Computed values

clean (110) surface of tungsten, reaction Ru(tmm)(CO)3 → C7H5O3Ru* + H* (by C-H scission; Ru(tmm)(CO)3 = tricarbonyl(trimethylenemethane)ruthenium) at a full inhibitor layer of acetylacetone (enol) (bound by Hacac → C5H7O2* + ½ H2; 2.7 per nm²), supercell area 1.48 nm², p_gas = 10 Pa | transition-state theory on r²SCAN+rVV10 (remark: not checked against measurements; from a constrained structure, not a true saddle; the top may be a constrained point on the way into the layer; with estimated vibrations) | log10 of the prefactor of the reaction from the adsorbed state in s⁻¹ (250 °C) 9.8 | log10 of the rate constant of the reaction from the adsorbed state in s⁻¹ (250 °C) -13.7
SiOCH model surface of methylated a-SiO2 (2.8 Si-CH3/nm², 1.4 OH/nm²), reaction BuNH2 → C4H10N* + H* (by N-H scission, opening one of the surface's Si-O bonds; BuNH2 = butylamine), supercell area 1.45 nm², p_gas = 10 Pa | transition-state theory on r²SCAN+rVV10 (remark: this method missed its lab check on sticking probabilities; a lower path may exist; one patch of a glass that a learned potential made; the slab may have a lower form; with estimated vibrations) | log10 of the prefactor of the reaction from the adsorbed state in s⁻¹ (250 °C) 12.5 | log10 of the rate constant of the reaction from the adsorbed state in s⁻¹ (250 °C) -2.8